Calculated properties

[HSE06-D3(BJ)//r2SCAN+rVV10] BaF2(111), reaction Ba* + 2 F* + SiI4(g) → Ba vacancy + BaFI(g) + SiFI3(g) at a top Ba atom (originally bonded to 7 F), 1.48 nm² cell (remark: r2SCAN+rVV10 missed its lab check on which materials etch): overall energy of reaction per atom etched = 4.96 eV
[r2SCAN+rVV10//rev-vdW-DF2] the reaction Rh(MeCp)(chd)* + O* → Rh(MeCp)* + cyclo[CH(O)CHCH2CH2CHCH]* on Rh(211), chd: 1,3-cyclohexadiene (remark: the same calculation in rev-vdW-DF2 missed its lab check; the energy of spin polarization is rev-vdW-DF2's; the barrier may be too low, as DFT didn't follow the whole path; a lower minimum lies just before the saddle; DFT didn't follow the whole path; the slab's lower magnetic state isn't used): activation barrier from reactants adsorbed at infinite separation = 1.63 eV
[DFT-PBEsol] 2-atom Au cluster on α-cristobalite SiO2(101) at 4.9 F nm⁻², unreacted with the surface (remark: the same calculation in r2SCAN+rVV10 missed its lab check): energy of the heaped or upright form less the flat-lying form = -0.13 eV
[r2SCAN on r2SCAN+rVV10 geometries] Sr substituting for Hf paired with an O vacancy at the 180° domain wall on (010) in polar orthorhombic (Pca2₁) HfO2, with the tetragonal pattern kept and the polar layers in register, charge 0, defect at (0, 0, 0) and (0.25, -0.25, 0.25) of the non-polar parent's cell, 3-fold O site, one defect per 53 Å² of wall, wall moving with oxygen staying in its cation tetrahedron (remark: not checked against measurements): energy barrier for moving the defect-free domain wall over the same wall area = 0.282 eV
[HSE06-D3(BJ)//r2SCAN+rVV10] otherwise H-passivated Si(001)-2×1 surface, reaction Si3H8(g) → SiH(SiH3)2* + H* (dissociative adsorption; SiH(SiH3)2 goes to the Ge atom and H to the Si atom) at the two atoms of one dimer (bare Si and bare Ge), 2.36 nm² cell (remark: r2SCAN+rVV10 missed its lab check on barriers): activation energy from the adsorbed state = 0.34 eV, ΔE‡ measured from the infinitely separated reactants = -0.50 eV, activation energy of the reverse reaction = 2.14 eV, Ea,overall (largest energy increase from any state to a later one) = 0.34 eV
[DFT-PBEsol] P substituting for Si at the coincidence interface of tetragonal MoSi2(110) with Ti-terminated TiN(111), one solute atom per 0.71 nm², matched at 4:9 surface cells, rotated by 0.1°, TiN strained by 0.9% and 0.6% (remark: the same calculation in r2SCAN missed its lab check; an idealized interface, with no sites tried inside the TiN; the conductor would break within itself first): Rice-Wang change in cleavage work per impurity atom (negative when embrittling), impurity left on the TiN side of the cleaved interface = -0.19 eV
[ωB97M-V/SMD//B3LYP-D4] Zr–N bond scission by HCl(aq) in the Zr(OH)3-NH2 cluster model of an oxidized Zr nitride surface, 3 further explicit waters, etchant at 1 mol/L, its parts already together, a path on which the metal first binds the new group (remark: this method missed its lab check; the metal has fewer neighbors than in many solids, so may react far more easily than its film; the metal may hold too few waters; ωB97M-V's barriers on metals are below measured ones): Gibbs free energy of activation ΔG‡ at 25 °C for the greatest climb from the reactants or any previously reached minimum = 58.4 kJ mol⁻¹, log10 k (Eyring, per bond, k in s⁻¹, 25 °C, 1 M preassociated etchant) = 2.6
[rev-vdW-DF2] 2-atom Ni cluster on hydroxylated α-Al2O3(0001), with 15.3 bridging OH per nm², lowest form found, unreacted with the surface (remark: the same calculation in r2SCAN+rVV10 missed its lab check): cluster binding energy per atom vs. separated adatoms on the surface (positive = bound) = 0.79 eV, E_detach (one atom to an isolated adatom) = 1.57 eV, formation energy per atom relative to the bulk metal = 2.78 eV
[transition-state theory on r2SCAN+rVV10] bare W(110), reaction MoO2Cl2 → MoO2Cl* + Cl* at a full inhibitor layer of 3-hexyne (bound by hexyne → C6H9* + ½ H2; 3.4 per nm²), 1.48 nm² cell, gas at 10 Pa (remark: not checked against measurements; from a constrained structure, not a true saddle; the product can fall back, so it assumes a further step that takes 1 s; the top may be a constrained point on the way into the layer; with estimated vibrations): log10 of the site-normalized net reaction rate in s⁻¹ at 250 °C, with competing channels neglected = -0.6, log10 of the site-normalized net reaction rate in s⁻¹ at 400 °C, with competing channels neglected = -0.8, log10 of the site-normalized net reaction rate in s⁻¹ at 550 °C, with competing channels neglected = -3.0
[HSE06 on r2SCAN geometries] amorphous In-Ga-Zn oxide (In:Ga:Zn = 2:2:1), O atom (bonded to 3 In and 1 Zn at 2.00 to 2.37 Å), defect-free, quenched sample 7 (remark: such values missed their lab check; a learned potential made the glass): ¹⁷O QCC (C_Q) = -1.49 MHz
[r2SCAN-D4//ωB97X-D3(BJ)] electron-induced heterolytic cleavage TaCl4(OAc) → TaCl3(OAc)⁺ + Cl⁻ in the gas phase (remark: not checked against measurements): thermodynamic threshold energy at 0 K = 7.01 eV
[ωB97M-V//ωB97X-D3(BJ)] unimolecular decomposition of SnClI(g) to SnI(g) and Cl(g) (remark: not checked against measurements): bond strength (BDE, 0 K) = 3.81 eV
[DD-PBE0 on r2SCAN+rVV10 geometries] coherent, periodic (111) multilayer of perovskite-phase SrTiO3 and LaScO3, 2 and 2 cation planes in turn, stress-free, space group P1 (remark: not checked against measurements): calculated band gap = 4.62 eV
[BEEF-vdW on rescaled rev-vdW-DF2 geometries] Si-terminated NbSi2(10-12) slab with one Ni atom substituted for Si in its uppermost atomic plane, Ni relaxes off the site (remark: the same calculation in rev-vdW-DF2 missed its lab check on pure metals): substitutional defect formation energy E_f (μ_Ni from ferromagnetic bulk Ni, μ_Si from bulk Si) = 1.18 eV, energy of segregation from the corresponding site 4.1 Å deep to this site (negative if favorable) = -0.13 eV
[RPBE//r2SCAN+rVV10] Si(111) surface with each topmost Si atom bonded to one H atom, etch step (*Si)SiHCl2 + HF(g) → *SiH + SiHCl2F(g) (HF breaking the last Si-Si back bond), 1.15 nm² cell (remark: not checked against measurements): binding energy of the reactant to the surface (negative if bound) = -0.02 eV, relative energy of the separated products (separated reactants = 0) = -1.41 eV, reaction energy from separated reactants to adsorbed products = -1.26 eV, desorption energy E_des of the volatile product = -0.15 eV
[RPBE//rev-vdW-DF2] C2H5 adlayer on the Co(0001) surface, 0.85 nm² cell (remark: not checked against measurements): ΔEf per adsorbate at 1.2 nm^-2 vs. CH4(g) and H2(g), mean = 1.99 eV, ΔEf per adsorbate at 2.4 nm^-2 vs. CH4(g) and H2(g), mean = 1.95 eV, ΔEf per adsorbate at 3.5 nm^-2 vs. CH4(g) and H2(g), mean = 1.99 eV, ΔEf per adsorbate at 4.7 nm^-2 vs. CH4(g) and H2(g), mean = 2.05 eV, ΔEf per adsorbate at 5.9 nm^-2 vs. CH4(g) and H2(g), mean = 2.25 eV, ΔEf per adsorbate at 8.2 nm^-2 vs. CH4(g) and H2(g), mean = 2.64 eV